Computed values

ωB97M-V without VV10//ωB97X-D3(BJ) predicts that gaseous BH2(OtBu) (name: (tert-butoxy)borane) (remark: not checked against measurements) has a mean static electronic polarizability of 10.4 Å³.

ωB97M-V without VV10//ωB97X-D3(BJ) predicts that gaseous ZnCl2 (name: zinc dichloride) (remark: not checked against measurements) has a mean static electronic polarizability of 7.60 Å³.

ωB97M-V without VV10//ωB97X-D3(BJ) predicts that gaseous IrF3(NH2) (name: amidotrifluoroiridium) (remark: not checked against measurements) has a mean static electronic polarizability of 8.18 Å³.

ωB97M-V without VV10//ωB97X-D3(BJ) predicts that gaseous CCl2I (name: dichloroiodomethyl radical) (remark: not checked against measurements) has a mean static electronic polarizability of 11.3 Å³.

ωB97M-V without VV10//ωB97X-D3(BJ) predicts that gaseous SiMe3(OH) (name: hydroxytrimethylsilane) (remark: not checked against measurements) has a mean static electronic polarizability of 10.2 Å³.

ωB97M-V without VV10//ωB97X-D3(BJ) gives gaseous AlH3(CO) (name: carbonyltrihydridoaluminium) (remark: not checked against measurements) a mean static electronic polarizability of 7.06 Å³.

ωB97M-V without VV10//ωB97X-D3(BJ) gives gaseous Ti(OMe) (name: methoxotitanium) (remark: not checked against measurements; a ground state's spin is unsure) a mean static electronic polarizability of 17.5 Å³.

ωB97M-V without VV10//ωB97X-D3(BJ) gives gaseous ZrHF2 (name: difluorohydridozirconium) (remark: not checked against measurements) a mean static electronic polarizability of 7.59 Å³.